Calculated properties

## hcp elemental lithium, -2% [11-20] uniaxial strain
DFT (PBE) results
average DOS within approximately ±0.2 eV of the Fermi level: 0.489 states/eV per atom
Fermi-surface average of vF: 7.655 10⁵ m/s
E_strained − E_unstrained: 0.418 meV atom⁻¹
uniaxial stress (tension positive): -0.246 GPa

## PbSi5 (P3m1), +2.4% uniaxial strain along [0001], other dimensions held
DFT (PBEsol) results
calculated Eg: 0.00 eV

## Ba2MgFe4Si4 (#63)
DFT (PBE) results
total magnetic moment per atom: 0.46 μB per atom

## Si7C4Ge3 (#160)
GFN1-xTB (tight binding) results
average DOS within approximately ±0.4 eV of the Fermi level: 0.194 states/eV per atom

## Ti3NiSi4 (#6)
DFT (PBEsol) results
average DOS within approximately ±0.2 eV of the Fermi level: 0.478 states/eV per atom

## Ir2Co5Ni (#12), -1.6% [100] uniaxial strain
DFT (PBEsol) results
unit-cell edge length a: 8.563 Å
b: 5.156 Å
cell parameter along the c axis: 4.338 Å
density: 13.45 g/cm³
mean nearest-neighbour distance: 2.499 Å
shortest bond length from Ir to its first coordination sphere: 2.499 Å

## InAg7O4 (#166)
DFT (PBE) results
remark: doubtful: it includes the strain energy of another functional's geometry
E_form: -0.14 eV atom⁻¹

## SbGa2P2As (Imm2)
PET-MAD-S 1.6 (machine-learned potential) results
frequency of the lowest Γ-point optical mode (negative values denote imaginary frequencies): 15.59 1/cm